Calculated properties

Compound  Space group  System  Theory  Adsorption energy of CH3 by HSE06+D4 [eV]  Adsorption energy of H less that of CH3 by HSE06+D4 [eV]
KBaCu4S4  Cmmm  (131) surface  the study of adsorption in HSE06+D4 (starting from r2SCAN's structures)  0.52  -0.84